First-principles data

compound, space group, case, functional, remark, result
solid Cu(thd)2, -, "molecular solid crystallizing in P21/c, primitive cell containing 2 formula units", r²SCAN+rVV10//rev-vdW-DF2, the same calculation in rev-vdW-DF2 missed its lab check on differences between like compounds; melting and decomposition are ignored; a very soft mode may overstate the entropy and pressure, common logarithm of the equilibrium vapor pressure in Pa at 25 °C -7.1; common logarithm of the equilibrium vapor pressure in Pa at 125 °C -0.5; common logarithm of the equilibrium vapor pressure in Pa at 175 °C 1.7; common logarithm of the equilibrium vapor pressure in Pa at 225 °C 3.4; temperature giving 1 Torr saturation vapor pressure over the solid 460 K
amorphous phase of In-Ga-Zn-O with 10:1:1 cation stoichiometry, -, "O atom (bonded to 4 In at 2.10 to 2.30 Å), quenched sample no. 3, free of defects", r²SCAN, such values missed their lab check; a learned potential made the glass, ¹⁷O NMR quadrupolar coupling parameter C_Q 2.56 MHz; asymmetry η_Q of the quadrupole coupling tensor 0.42
adlayer of atomic C on Si-terminated IrSi(011) (axes b < a < c), -, slab area 1.57 × 10⁻¹⁴ cm² per cell, r²SCAN+rVV10//rev-vdW-DF2, not checked against measurements; the surface itself rearranges; at best metastable in rev-vdW-DF2, "adsorbate formation energy averaged over the layer, 10.2 nm⁻², with chemical potentials set by CH4(g) and H2(g) 3.15 eV; adsorbate formation energy averaged over the layer, 10.8 nm⁻², with chemical potentials set by CH4(g) and H2(g) 3.16 eV; adsorbate formation energy averaged over the layer, 11.4 nm⁻², with chemical potentials set by CH4(g) and H2(g) 3.22 eV"
amorphous InGaZnO4, -, "O atom (bonded to 2 Ga and 2 Zn; 2.83 Å from the defect) at an O vacancy (charge 0; the missing O was bonded to 1 In and 2 Ga; nearest metals Ga at 1.6 Å, Ga at 1.8 Å, In at 2.3 Å, Zn at 2.9 Å and Zn at 3.0 Å)", r²SCAN, such values missed their lab check; a learned potential made the glass, ¹⁷O NMR quadrupolar coupling parameter C_Q -3.32 MHz; asymmetry η_Q of the quadrupole coupling tensor 0.87
antiparallel bilayer HfS2 sliding from AbC AcB to AbC BaC stacking, -, "compressive normal stress of 4 GPa across the layers, letters run bottom to top, capital letters denote anions", LDA, not checked against measurements, "fixed lattice constant (a = a_monolayer) 3.564 angstrom; shift in the vacuum electrostatic potential step, Δ(V_above − V_below) -124.9 mV; 2D ferroelectric polarization (half the magnitude of the out-of-plane dipole change per area on switching) 0.553 pC/m; sliding barrier ΔE 31.29 meV per unit cell; E_barrier/A for interlayer sliding 2.844 meV Å⁻²; ideal interlayer shear strength 694 MPa"
α-AlTi3C2, -, -, HSE06, not checked against measurements, "ρλ along the a axis at constant λ 14.9 ×10⁻¹⁶ Ω m²; product of bulk resistivity and electron mean free path for current along c, with constant mean free path 65.2 ×10⁻¹⁶ Ω m²; directionally averaged resistivity–mean free path product, constant-λ approximation 20.1 ×10⁻¹⁶ Ω m²"
α-cristobalite SiO2(101) with 4.9 single silanols per nm², -, "N atom (in C2H7NSi; bonded to 2 C and Si; accepting an H bond from O) of the adsorbed product of the step O-SiH(NMe2)2* + H → O-SiH(NMe2)* + HNMe2 (earlier: SiH(NMe2)3 binds at O-H and loses NMe2 as HNMe2), coverage 0.61 per nm²", r²SCAN+rVV10, the product may have lower forms, bond length d(N-C) 1.47 angstrom; bond length d(N-Si) 1.75 angstrom; H···acceptor distance of the hydrogen bond accepted from O 1.65 angstrom; height relative to the topmost heavy atom of the surface before adsorption 1.7 angstrom
vitreous HfSiO4, -, "one H2 molecule, saddle-point configuration at one model cell's migration bottleneck, inside a ring containing 4 Hf, 2 Si and 6 O, centre 2 Å from the nearest atom of the guest-free glass, minimum guest–host distance 2.10 Å (H–O)", r²SCAN+rVV10, a learned potential made the glass, q_Bader(molecule) -0.01 e; intramolecular bond length 0.740 angstrom; largest shift in position of a host atom 0.39 angstrom; glass strain energy 0.16 eV
clean silicon (001) surface with a 2×1 reconstruction, -, "reaction SiH3Cl(g) → SiH2Cl* + H* (dissociative adsorption; SiH2Cl goes to the Ge atom and H to the Si atom) at the two atoms of one dimer (bare Si and bare Ge), slab model with a 2.36 nm² lateral cell", r²SCAN+rVV10, this method missed its lab check on barriers, E_a from the adsorbed state 0.25 eV; saddle-point energy relative to the separated reactants -0.25 eV; reverse barrier 1.79 eV
bare Cu(111) substrate, -, "ordered monolayer of the carboxylic acid C7H5F9O2 (R-COOH → RCOO* + ½ H2, R = 1H,1H,2H,2H-perfluorohexyl)", r²SCAN+rVV10 on rev-vdW-DF2 geometries, "not checked against measurements; a small difference, which magnifies errors", reaction energy per additional molecule as coverage goes from 2.60 to 3.04 nm⁻² (negative if favourable) -2.1 eV; reaction energy per additional molecule as coverage goes from 3.04 to 3.64 nm⁻² (negative if favourable) -1.4 eV
pristine CoSi2(111) terminated by a complete Si–Co–Si triple layer, -, "Cl atom (bonded to Si and Co of the surface) of reacted BCl3 (split into BCl2 (on Co and Si) and Cl (on Co and Si)), θ = 0.91 nm⁻²", r²SCAN+rVV10, other products may be lower, bond length between adsorbate Cl and surface Si 2.18 angstrom; bond length between adsorbate Cl and surface Co 2.37 angstrom; height relative to the topmost heavy atom of the surface before adsorption 1.7 angstrom
"wurtzite AlN alloyed with Mg and Mo at 37.5% and 12.5% of the cation sites, respectively", -, "stress-free, Al24Mg18Mo6N48 SQS supercell, one configuration, monodomain", HSE06, not checked against measurements; an electronic state is unsure, C11 264 GPa; C12 117 GPa; C13 94 GPa; C33 155 GPa; C44 82 GPa
amorphous Si3N4 with 4.3 NH2 and 4.3 NH per nm², -, "surface Si atom (bonded to 3 N, and to O of the adsorbate; 1.4 Å below the adsorbate-free surface's top heavy atom) beside reacted CF3COOH (split into C2F3O2 (on Si) and H (on N)), coverage 0.86 per nm²", r²SCAN+rVV10, "one small patch, and a learned potential made the glass; the surface is metastable, as it has a lower form; other products may be lower", d_min(Si–N) 1.69 angstrom; max. Si-N bond distance 1.73 angstrom; bond length between surface Si and adsorbate O 1.73 angstrom
CH3C(CH3)C(CH3)CH3* ⟶ CH3C(CH2)C(CH3)CH3* + H* dissociation on the mixed Ru/Si-terminated (110) facet of RuSi (CsCl type), -, -, harmonic transition-state theory on r²SCAN+rVV10//rev-vdW-DF2, the same calculation in rev-vdW-DF2 missed its lab check on barriers, "base-10 logarithm of the forward reaction rate constant in s⁻¹ at 200 °C 4.4; base-10 logarithm of the forward reaction rate constant in s⁻¹ at 300 °C 5.9; base-10 logarithm of the forward reaction rate constant in s⁻¹ at 400 °C 7.0; log10(k_rev/s⁻¹) at 300 °C, per site at unit coverages 6.7; reactive sticking coefficient at 300 °C (log10) -5.6"
decomposition of adsorbed CH2CHCHC to adsorbed CHCHCHC and adsorbed H on the silicon-terminated (10-11) face of hexagonal MoSi2, -, -, rev-vdW-DF2, "this method missed its lab check; the barrier may be too low, as DFT didn't follow the whole path", transition-state energy relative to the adsorbed reactant 0.88 eV
O vacancy with added N near the amorphous HfO2/amorphous InGa3Zn2O8 interface, -, "z = 6.3 Å into amorphous InGa3Zn2O8, with z = 0 at interface 1", HSE06, one site in one model; a nearby site is lower; a lower state of another sort isn't counted; a lower structure may be missing; not checked against measurements, "nitrogen binding energy (positive when bound, relative to the free atom) for E_F at the top of the valence band of amorphous InGa3Zn2O8 1.61 eV; binding energy with respect to atomic N (positive = exothermic binding) at E_F = E_V + E_g/2 of amorphous InGa3Zn2O8 3.04 eV"
clean ruthenium (0001) surface, -, "H2 adsorbed, 1.01 nm² of surface per supercell", transition-state theory on rev-vdW-DF2//r²SCAN+rVV10, this method missed its lab check on desorption; the adsorbed molecule has a nearly broken bond, Arrhenius E_des for intact molecular desorption at 250 °C 0.47 eV; log10 of the rate coefficient for molecular desorption in s⁻¹ at 150 °C 9.1; log10 of the rate coefficient for molecular desorption in s⁻¹ at 250 °C 10.2; log10 of the rate coefficient for molecular desorption in s⁻¹ at 350 °C 10.9; log10 of the rate coefficient for molecular desorption in s⁻¹ at 450 °C 11.4
an isolated pair of neutral Ca and Cr atoms, -, "lowest electronic state found, relative to the separate atoms", scalar-relativistic r²SCAN, not checked against measurements, two-body interaction energy at 0.2 Å separation 9153.7 eV; two-body interaction energy at 0.25 Å separation 5728.5 eV; two-body interaction energy at 0.3 Å separation 3739.3 eV; two-body interaction energy at 0.35 Å separation 2515.3 eV; two-body interaction energy at 0.4 Å separation 1748.3 eV; two-body interaction energy at 0.45 Å separation 1259.5 eV
"loss of one I atom from adsorbed MoI2 to the Mo(321) surface, leaving MoI* and I*", -, -, optB88-vdW//rev-vdW-DF2, this method puts whole depositions too far uphill, "surface reaction energy ΔE, each adsorbate in its own cell 0.04 eV"
"Pd_5/W2N(001), tetragonal β-Mo2N prototype, unterminated", -, "best structure from the search, no reaction with the substrate", r²SCAN+rVV10, "this method missed its lab check; the slab's magnetism may be an artefact; the surface is metastable, as it has a lower form", binding energy per atom relative to isolated adatoms (positive = bound) 0.01 eV; binding energy per atom relative to free atoms (positive = bound) 4.82 eV
rutile SnO2, P42/mnm, "W on Sn's site, net spin 0 μB at charge +2 and 1 μB at charge +1", r²SCAN, "such barriers missed their lab check, and real ones can be far lower", "classical electron-capture energy barrier from the crossing of the configuration-coordinate curves, initial charge +2 0.03 eV; Marcus activation energy for electron capture by the defect in charge state +2 0.03 eV; hole capture barrier E_b (classical, CCD, initial charge state q = +1) 0.09 eV; non-radiative hole-capture barrier by Marcus theory, starting from charge state +1 0.09 eV"
dissociation step *Al(CH2CHCH2)I → *AlI + *CH2CHCH2 on the (110) facet of RhAl terminated by both Al and Rh, -, -, harmonic transition-state theory on RPBE//rev-vdW-DF2, -, "base-10 logarithm of the forward reaction rate constant in s⁻¹ at 200 °C 10.8; base-10 logarithm of the forward reaction rate constant in s⁻¹ at 300 °C 11.1; base-10 logarithm of the forward reaction rate constant in s⁻¹ at 400 °C 11.3; log10(k_rev/s⁻¹) at 300 °C, per site at unit coverages 6.5"
"GaN(10-10) with one NH2 on each top Ga and one H on each top N, with adsorbed HF", -, "coverage 1.01 per nm², reacted: split into F (unbound) and H (on N), 1 F-H bond opened", HSE06-D3//r²SCAN+rVV10, not checked against measurements; other products may be lower, "ΔE_ads, reactive, from the gas phase (exothermic < 0) -1.08 eV"
an isolated pair of neutral K and V atoms, -, "lowest electronic state found, relative to the separate atoms", scalar-relativistic PBE0, not checked against measurements, two-body interaction energy at 1.1 Å separation 52.49 eV; two-body interaction energy at 1.2 Å separation 35.46 eV; two-body interaction energy at 1.3 Å separation 24.02 eV; two-body interaction energy at 1.4 Å separation 16.19 eV; two-body interaction energy at 1.5 Å separation 10.86 eV; two-body interaction energy at 1.6 Å separation 7.283 eV